Q: What does r²SCAN+rVV10 give for a chemically disordered alloy of La2Sb0.75Bi0.25 in I4/mmm, #139?
A: The mean nearest-neighbour La–Sb distance is 3.38 Å and the mean nearest-neighbour La–Bi distance is 3.42 Å.

Task: estimate the r²SCAN result for a chemically disordered alloy of Zn0.125Mg0.875SiN2 in Pna2_1, #33.
Answer: mean nearest-neighbour Mg–N distance 2.09 Å and mean nearest-neighbour Zn–N distance 2.06 Å

Task: estimate the r²SCAN result for a chemically disordered alloy of Ca0.5Sr0.5WO4 in I4_1/a, #88.
Answer: mean nearest-neighbour Sr–O distance 2.57 Å and mean nearest-neighbour Ca–O distance 2.49 Å

Task: estimate the r²SCAN+rVV10 result for a chemically disordered alloy of Zr0.05W0.95S2 in R3m, #160.
Answer: mean nearest-neighbour W–S distance 2.41 Å and mean nearest-neighbour Zr–S distance 2.52 Å

Q: What does r²SCAN give for a chemically disordered alloy of Zn0.5Co0.5Pt in P4/mmm, #123?
A: The average NN distance d(Co–Co) is 2.71 Å, the mean nearest-neighbour Co–Zn distance is 2.81 Å, the mean nearest-neighbour Co–Pt distance is 2.66 Å, the average NN distance d(Zn–Zn) is 2.82 Å and the mean nearest-neighbour Zn–Pt distance is 2.66 Å.

Q: What does r²SCAN give for a chemically disordered alloy of Al1.5Ga0.5O3 in R-3c, #167?
A: The mean nearest-neighbour Ga–O distance is 1.98 Å and the mean nearest-neighbour Al–O distance is 1.92 Å.

Task: estimate the r²SCAN result for a chemically disordered alloy of Cu2SiSe1.875S1.125 in Cc, #9.
Answer: mean nearest-neighbour Cu–Se distance 2.41 Å, mean nearest-neighbour Cu–S distance 2.29 Å, mean nearest-neighbour Si–Se distance 2.31 Å and mean nearest-neighbour Si–S distance 2.19 Å

Task: estimate the r²SCAN+rVV10 result for a random alloy of In0.111Al0.889Sb in F-43m.
Answer: mean nearest-neighbour In–Sb distance 2.80 Å and mean nearest-neighbour Al–Sb distance 2.67 Å

Q: What does r²SCAN+rVV10 give for a chemically disordered alloy of Mo0.125In0.875P in F-43m, #216?
A: The mean nearest-neighbour In–P distance is 2.55 Å and the mean nearest-neighbour Mo–P distance is 2.38 Å.

Q: What does r²SCAN+U give for a chemically disordered alloy of GdMn0.75Ti0.25O3 in Pnma, #62?
A: The mean nearest-neighbour Ti–O distance is 1.98 Å and the mean nearest-neighbour Mn–O distance is 2.07 Å.

Q: What does r²SCAN give for a chemically disordered alloy of Cu2Cd0.25Mg0.75SiSe4 in Pmn2_1, #31?
A: The mean nearest-neighbour Cd–Se distance is 2.66 Å and the mean nearest-neighbour Mg–Se distance is 2.59 Å.

Q: What does r²SCAN+rVV10 give for a random alloy of Sn0.619Nb0.381Se2 in P-3m1?
A: The mean nearest-neighbour Sn–Se distance is 2.72 Å and the mean nearest-neighbour Nb–Se distance is 2.63 Å.

Task: estimate the r²SCAN result for a chemically disordered alloy of Zr0.267Ti0.733C in Fm-3m, #225.
Answer: mean nearest-neighbour Ti–C distance 2.20 Å and mean nearest-neighbour Zr–C distance 2.27 Å

Task: estimate the r²SCAN+rVV10 result for a chemically disordered alloy of PbSe0.257Te0.743 in Fm-3m, #225.
Answer: mean nearest-neighbour Pb–Te distance 3.23 Å and mean nearest-neighbour Pb–Se distance 3.12 Å

Task: estimate the r²SCAN+rVV10 result for a chemically disordered alloy of Hf0.25W0.75Se2 in P6_3/mmc, #194.
Answer: mean nearest-neighbour W–Se distance 2.54 Å and mean nearest-neighbour Hf–Se distance 2.64 Å

Q: What does r²SCAN+U give for a chemically disordered alloy of Sr2Co0.25Ca0.75WO6 in P-1, #2?
A: The mean nearest-neighbour Co–O distance is 2.15 Å and the mean nearest-neighbour Ca–O distance is 2.28 Å.

Q: What does r²SCAN+U give for a chemically disordered alloy of Ni0.75Zn0.25Cr2O4 in Fd-3m, #227?
A: The mean nearest-neighbour Zn–O distance is 1.97 Å and the mean nearest-neighbour Ni–O distance is 1.97 Å.

Task: estimate the r²SCAN result for a random alloy of Ti2In0.25Al0.75N in P63/mmc.
Answer: mean nearest-neighbour Ti–In distance 2.89 Å, mean nearest-neighbour Ti–Al distance 2.85 Å, average NN distance d(In–In) 3.06 Å, mean nearest-neighbour In–Al distance 3.02 Å and average NN distance d(Al–Al) 2.98 Å

Q: What does r²SCAN give for a random alloy of AgAl0.5Sc0.5O2 in R-3m?
A: The mean nearest-neighbour Al–O distance is 1.94 Å and the mean nearest-neighbour Sc–O distance is 2.10 Å.

Q: What does r²SCAN give for a chemically disordered alloy of SrSn0.5Zr0.5O3 in Pnma, #62?
A: The mean nearest-neighbour Zr–O distance is 2.09 Å and the mean nearest-neighbour Sn–O distance is 2.07 Å.

Task: estimate the r²SCAN+U result for a chemically disordered alloy of Ni0.5Zn0.5Cr2O4 in Fd-3m, #227.
Answer: mean nearest-neighbour Zn–O distance 1.97 Å and mean nearest-neighbour Ni–O distance 1.97 Å

Task: estimate the r²SCAN result for a chemically disordered alloy of Hf0.119Sn0.881O2 in P4_2/mnm, #136.
Answer: mean nearest-neighbour Sn–O distance 2.07 Å and mean nearest-neighbour Hf–O distance 2.08 Å

Task: estimate the r²SCAN+rVV10 result for a random alloy of Sn0.242Ti0.758Se2 in P-3m1.
Answer: mean nearest-neighbour Sn–Se distance 2.69 Å and mean nearest-neighbour Ti–Se distance 2.57 Å

Q: What does r²SCAN+rVV10 give for a chemically disordered alloy of CdS0.114Te0.886 in F-43m, #216?
A: The mean nearest-neighbour Cd–Te distance is 2.82 Å and the mean nearest-neighbour Cd–S distance is 2.58 Å.

Q: What does r²SCAN give for a random alloy of Ga1.75Al0.25Se3 in Cc?
A: The mean nearest-neighbour Ga–Se distance is 2.43 Å and the mean nearest-neighbour Al–Se distance is 2.41 Å.

Task: estimate the r²SCAN+rVV10 result for a chemically disordered alloy of LaBi0.5Te0.5 in Fm-3m, #225.
Answer: mean nearest-neighbour La–Te distance 3.27 Å and mean nearest-neighbour La–Bi distance 3.27 Å

Q: What does r²SCAN+rVV10 give for a random alloy of W0.85Hf0.15Se2 in P63/mmc?
A: The mean nearest-neighbour W–Se distance is 2.54 Å and the mean nearest-neighbour Hf–Se distance is 2.63 Å.

Task: estimate the r²SCAN+rVV10 result for a random alloy of MgTe0.5Se0.5 in P63mc.
Answer: mean nearest-neighbour Mg–Te distance 2.77 Å and mean nearest-neighbour Mg–Se distance 2.59 Å

Task: estimate the r²SCAN result for a chemically disordered alloy of ZnSi0.5Ge0.5P2 in I-42d, #122.
Answer: mean nearest-neighbour Ge–P distance 2.33 Å and mean nearest-neighbour Si–P distance 2.26 Å

Q: What does r²SCAN give for a chemically disordered alloy of Nb0.5Cr1.5B3 in Cmcm, #63?
A: The mean nearest-neighbour Cr–B distance is 2.30 Å and the mean nearest-neighbour Nb–B distance is 2.35 Å.

Q: What does r²SCAN give for a chemically disordered alloy of Ni3Ge0.25Ga0.75 in Pm-3m, #221?
A: The mean nearest-neighbour Ni–Ge distance is 2.50 Å and the mean nearest-neighbour Ni–Ga distance is 2.50 Å.

Q: What does r²SCAN+U give for a chemically disordered alloy of Ca0.125Sr0.875V3O7 in Pnma, #62?
A: The mean nearest-neighbour Sr–O distance is 2.56 Å and the mean nearest-neighbour Ca–O distance is 2.46 Å.